Calculated properties

With r2SCAN meta-GGA, we obtain for a Ga atom (bonded to 4 O at 1.83 to 1.86 Å) in amorphous In-Ga-Zn oxide (In:Ga:Zn = 1:3:2) (defect-free, quenched sample 5) (remark: such values missed their lab check; a learned potential made the glass) a quadrupole interaction constant C_Q of the ⁷¹Ga nucleus of -10.7 MHz and an electric field gradient asymmetry parameter of 0.39.